Calculated properties

non-crystalline InGaZnO4 formed by cooling at 270 kelvin per picosecond, O atom (bonded to 1 Ga and 2 Zn at 1.85 to 1.97 Å), pristine, quenched model 1 / r²SCAN with semicore states (remark: such values missed their lab check; a learned potential made the glass; the sign means little, as η is near 1) / ¹⁷O C_Q: 5.31 MHz